Computed values

| crystal | symmetry | case | functional | remark | result |
|---|---|---|---|---|---|
| PbHf4Zr3O16 | P1 | - | r2SCAN | - | average volume per atom 11.4 Å^3/atom |
| trigonal Co$_3$GeSi$_5$ | P$\bar{3}$m1 | - | r2SCAN | - | theoretical energy band gap 0.00 eV |
| AgAl4O7 | C2/m | - | PBEsol | - | G-modulus 76 GPa; modulus of elasticity 196 GPa |
| orthorhombic WFeIr$_2$ intermetallic | Cmcm | - | r2SCAN | - | B$_0$ 298 GPa |
| orthorhombic manganese rhodium germanide (MnRhGe) | Pnma | - | r2SCAN | - | heat of formation -0.51 eV per atom |
| rhombohedral Hf$_3$N$_4$H$_2$ | R$\bar{3}$m | - | r2SCAN | - | mass density 10.33 g/cc; decomposition energy (negative if stable) 73 meV per atom; cohesive energy 6.16 eV per atom; N(E$_F$) 0.22 per eV per atom |
| rhombohedral sodium niobium oxide (Na$_7$Nb$_8$O$_{24}$) | R3 | - | r2SCAN | - | heat of formation -2.68 eV per atom |
| monoclinic Cu$_2$HgSiTeS$_3$(010) slab | Cm | - | r2SCAN | - | surface energy σ 0.39 J m⁻² |
| monoclinic BaLa$_9$As$_8$SeS | Cm | - | r2SCAN+rVV10 | - | B$_0$ 69 GPa |
| monoclinic magnesium gold tantalum oxide (Mg$_2$Au$_3$TaO$_6$) | C2/m | - | r2SCAN | - | mass density 9.85 g/cc; cohesive energy 5.15 eV per atom |
| tetragonal ScPt$_4$Zn$_3$ intermetallic | P4/mmm | - | r2SCAN | - | mass density 14.25 g/cc; decomposition energy (negative if stable) 64 meV per atom; cohesive energy 4.69 eV per atom; N(E$_F$) 0.29 per eV per atom |
| monoclinic thallium indium zirconium oxide (Tl$_3$InZr$_2$O$_{10}$) | P2$_1$/m | (013)-oriented surface, against: water | r2SCAN | about 0.4 eV less on a face of like energy | semilocal ionisation potential IP = E$_{vac}$ − E$_V$ 7.11 eV; electron affinity (semilocal DFT) 6.02 eV |
| HfAl4C4 | P-3m1 | - | r2SCAN | - | heat of formation -0.41 eV per atom |
| trigonal TlPbSbO$_6$(10$\bar{1}$1) slab | P312 | - | r2SCAN | - | surface energy σ 0.87 J m⁻² |
| rhombohedral (SF$_6$)(F$_2$) | R$\bar{3}$ | (01$\bar{1}$8)-oriented surface | r2SCAN+rVV10 | - | surface energy σ 0.06 J m⁻² |
| monoclinic GeSi$_3$HBr | P2$_1$/m | - | HSE06 | - | heat of formation -0.16 eV per atom |
| Mn2Ni3Ga | I4/mmm | (116) surface | r2SCAN | - | electron work function 4.65 eV |
| tetragonal yttrium cobalt silicide (YCo$_2$Si$_2$) | I4/mmm | elements: metals | r2SCAN | - | lowest formation energy of an A$_B$ + B$_A$ antisite defect pair 2.77 eV |
| Mg3Mo7O24 | R-3c | - | r2SCAN+U | - | theoretical energy band gap 2.35 eV |
| rhombohedral TiSi$_2$N$_4$ | R$\bar{3}$ | - | HSE06 | - | heat of formation -1.22 eV per atom |
| Cd6SnSe4S4 | P-42m | - | r2SCAN+rVV10 | - | G-modulus 15 GPa; modulus of elasticity 42 GPa |
| trigonal Bi$_4$GeSe$_7$ | P$\bar{3}$m1 | - | r2SCAN+D4 | - | average volume per atom 28.2 Å^3/atom |
| AgAu2TaTe4 | P-42m | - | r2SCAN+rVV10 | - | mass density 8.10 g/cc; decomposition energy (negative if stable) 15 meV per atom; cohesive energy 3.84 eV per atom |
| Li2CaMg2GeTe2 | R-3m | - | r2SCAN+rVV10 | - | heat of formation -1.01 eV per atom |